First-principles data

Experimentally, NaAlO2 (Pna21) has a formation enthalpy of -1137.3 kJ/mol (298 K). DFT (PBE) gives NaAlO2 (space group Pna21) a formation energy per atom of -2.56 eV atom⁻¹.
When Al1 Li1 O6 Si2 (α-spodumene, C2/c) is measured, the formation enthalpy is -3053.5 kJ/mol, or -3.1647 eV/atom (298.15 K). r²SCAN+D4 gives orthorhombic Al1 Li1 O6 Si2 (space group C222, No. 21) a formation energy per atom of -3.01 eV atom⁻¹.
HSE06 hybrid DFT gives orthorhombic La4 Ni3 O9 (space group Immm, No. 71) a computed min. direct gap of 1.84 eV.
HSE06 hybrid DFT predicts that monoclinic As1 I1 Se1 (space group P2₁/c, No. 14) has a computed bandgap energy of 2.05 eV.